Computed values

formula; space group; functional; ρ [g/cm3]; E_hull (compound itself excluded from the hull) [meV atom⁻¹]; cohesive energy (E_coh) [eV/atom]
Rb2TiBr4F2; I4/mmm; r2SCAN+rVV10; 3.77; 34; 3.89